First-principles data

single-layer α-In2Se3 (octahedral In down) in contact with Cr(100) / r2SCAN+rVV10 (remark: the sheet didn't stay whole) / energy per unit area to separate the interface into unrelaxed slabs 6.13 J m-2 / height of the monolayer above the substrate surface 1.51 angstrom / WF of the contact 4.17 eV / change in vacuum level upon adsorption of the 2D material 0.259 eV
amorphous Ta0.6Zr0.4O2.3/4H-SiC stack / r2SCAN with hybrid band edges (remark: a learned potential made the glass) / valence-band edge of 4H-SiC above that of Ta0.6Zr0.4O2.3 2.04 eV
eulytite-type Bi4Ge3O12(110) with a fcc Au(110) overlayer, fit 3 / r2SCAN+rVV10 / d_min (film–substrate) 2.14 angstrom / interface dipole (ID) -0.414 eV
defect chalcopyrite zinc gallium telluride (No. 82) / r2SCAN meta-GGA / work of adhesion W_ad on Ag(111) (r2SCAN) 0.70 J m-2 / ratio of work of adhesion to work of cohesion for the interface with Ag(111) (DFT-r2SCAN) 0.39
X1-La2SiO5(100) with a cubic SrO(100) overlayer / r2SCAN+rVV10 / work per unit area to separate the interface into two free surfaces 1.15 J m-2 / d_min (film–substrate) 2.43 angstrom / interface dipole (ID) -0.0605 eV
Zr10Ga3Sb3 (P-62m) / r2SCAN meta-GGA / density 7.21 g/cm3 / E_compound − E_competing phases 23 meV per atom / cohesive energy (E_coh) 5.29 eV per atom / Fermi-level density of states 0.47 per eV per atom
cubic CeO2(110) with a cubic Cu3TaS4(110) overlayer / r2SCAN+rVV10 / work per unit area to separate the interface into two free surfaces 0.920 J m-2 / d_min (film–substrate) 1.86 angstrom / interface dipole (ID) 1.07 eV
film of rhombohedral YOF(0001) on tetragonal SnO2(100) / r2SCAN+rVV10 with HSE06 band edges / valence-band edge of YOF above that of SnO2 0.613 eV / conduction-band edge of YOF above that of SnO2 4.42 eV
Immm LiC(112) on P-4m2 AlInP2(100) [zincblende (110)], fit 3 / r2SCAN+rVV10 / work per unit area to separate the interface into two free surfaces 1.44 J m-2 / d_min (film–substrate) 2.00 angstrom / interface dipole (ID) -1.72 eV
trigonal Se(10-10) with a trigonal HfS2(0001) overlayer / r2SCAN+rVV10 / work per unit area to separate the interface into two free surfaces 0.244 J m-2 / d_min (film–substrate) 3.39 angstrom / interface dipole (ID) 0.0604 eV
X1-La2SiO5(100) with a fergusonite GdNbO4(010) overlayer / r2SCAN+rVV10 / work per unit area to separate the interface into two free surfaces 1.11 J m-2 / d_min (film–substrate) 2.37 angstrom / interface dipole (ID) 1.53 eV
Im-3m W(110) on Pbam Bi2Al4O9(001), fit 2 / r2SCAN+rVV10 with HSE06 band edges (remark: this method failed a lab check: a barrier's change between two metals on one substrate) / Schottky barrier height for electrons 1.29 eV / Schottky barrier height for holes 2.57 eV
film of hexagonal MoTe2(0001) on tetragonal CuBSe2(110) / r2SCAN+rVV10 with HSE06 band edges / valence-band edge of MoTe2 above that of CuBSe2 0.482 eV / conduction-band edge of MoTe2 above that of CuBSe2 -0.654 eV
film of tetragonal InGaSb2(001) [zincblende (100)] on rock-salt LiI(100) / r2SCAN+rVV10 with HSE06 band edges / valence-band edge of InGaSb2 above that of LiI 2.04 eV / conduction-band edge of InGaSb2 above that of LiI -2.81 eV
Fm-3m Pt(110) on Pm-3m TlBr(110) / r2SCAN+rVV10 with HSE06 band edges (remark: this method failed a lab check: a barrier's change between two metals on one substrate) / Schottky barrier height for electrons 0.719 eV / Schottky barrier height for holes 1.13 eV
film of cubic MgAl2O4(110) on cubic ZnAl2O4(110) / r2SCAN+rVV10 with HSE06 band edges / valence-band edge of MgAl2O4 above that of ZnAl2O4 -0.505 eV / conduction-band edge of MgAl2O4 above that of ZnAl2O4 0.726 eV
orthorhombic Sr2In2O5(100) with a pyrite-type PtAs2(100) overlayer / r2SCAN+rVV10 / d_min (film–substrate) 1.75 angstrom
P4mm BaTiO3(210) on R-3m KYS2(10-14) / r2SCAN+rVV10 with HSE06 band edges / valence-band edge of BaTiO3 above that of KYS2 -0.908 eV / conduction-band edge of BaTiO3 above that of KYS2 -0.875 eV
I-42d CuInTe2(001) on Pm-3m SrTiO3(100) / r2SCAN+rVV10 / work per unit area to separate the interface into two free surfaces 0.353 J m-2 / d_min (film–substrate) 2.27 angstrom / interface dipole (ID) 2.26 eV
cubic LaSn3(110) with a tetragonal FePt(101) overlayer / r2SCAN+rVV10 / work per unit area to separate the interface into two free surfaces 2.30 J m-2 / d_min (film–substrate) 2.58 angstrom / contact potential difference 1.58 eV
Sb(0001)/SiO2(0001) (quartz structure) / r2SCAN+rVV10 (remark: this method failed a lab check: a work of adhesion's change between two substrates) / reversible work per unit area to separate the interface into two free surfaces 0.190 J m-2 / work of adhesion (limited to the metal's work of cohesion) 0.189 J m-2 / Young's contact angle 112 °
cubic TiCoSb(110) with a trigonal Ni2In3(10-10) overlayer / r2SCAN+rVV10 (remark: this method failed a lab check: work of separation) / work per unit area to separate the interface into two free surfaces 2.27 J m-2
foordite SnNb2O6(100) covered by fcc Ag(111) / r2SCAN+rVV10 with HSE06 band edges (remark: this method failed a lab check: a barrier's change between two metals on one substrate) / Schottky barrier height for electrons 0.605 eV / Schottky barrier height for holes 1.88 eV
film of rhombohedral MgAl2Se4(0001) on orthorhombic ScAlN2(110) [wurtzite (10-10)], fit 2 / r2SCAN+rVV10 with HSE06 band edges / valence-band edge of MgAl2Se4 above that of ScAlN2 -0.164 eV / conduction-band edge of MgAl2Se4 above that of ScAlN2 -2.42 eV